Computed values

An inhibitor layer of methanesulfonic acid (bound by MeSO3H → CH3SO3* + ½ H2) on clean copper (111) surface (slab cell with a surface area of 1.48 nm²) was studied in r2SCAN+rVV10 (remark: this method missed its lab check on layers' densities and losses), where its stepwise reaction energy per added molecule for a coverage increase from 0 to 0.7 molecules/nm² equals -1.39 eV, its stepwise reaction energy per added molecule for a coverage increase from 0.7 to 1.3 molecules/nm² equals -1.31 eV, its stepwise reaction energy per added molecule for a coverage increase from 1.3 to 2 molecules/nm² equals -1.28 eV, its stepwise reaction energy per added molecule for a coverage increase from 2 to 2.7 molecules/nm² equals -1.29 eV, its stepwise reaction energy per added molecule for a coverage increase from 2.7 to 3.4 molecules/nm² equals -1.38 eV and its stepwise reaction energy per added molecule for a coverage increase from 3.4 to 4 molecules/nm² equals -1.36 eV.
a single W adatom on Au(111) was studied in r2SCAN+rVV10 (remark: the adatom is metastable, as it's lower once it enters or rearranges the surface), where its ΔEex (exchange with a surface atom) equals -2.149 eV.
The vacancy-silicon pair (Va_In–Si_Ga) in InGaZnO4 (#10) (ordered cation arrangement, most stable geometry at each charge q) was studied in HSEsol (remark: not checked against measurements), where its relaxation volume in charge state -2 with the Fermi level at the valence band maximum equals -3.0 Å3, its relaxation volume in charge state -2 with the Fermi level at the conduction band minimum equals -10.3 Å3, its rate of change of the formation energy with equibiaxial tensile strain in (001), charge -2, Fermi level at the top of the valence band equals 93 meV/% and its strain derivative of the defect formation energy under uniaxial tension along [100], charge state -2, Fermi level at the VBM equals 24 meV/%.
The iron-indium pair (Fe_i–In_Si) in diamond cubic Si (#227) (charge 0, spin 3/2, about C2v symmetry, nucleus: Si with 4 Si at 2.35 to 2.36 Å, 4.57 Å from the atom with the most spin, mean of 2 alike) was studied in hybrid DFT (HSE06) (remark: the isotropic part lacks core polarization), where its ²⁹Si HFC Axx (principal value of smallest magnitude) equals -2.77 MHz, its intermediate-magnitude principal value of the ²⁹Si hyperfine tensor equals -2.88 MHz and its ²⁹Si principal hyperfine coupling constant of largest magnitude equals -3.82 MHz.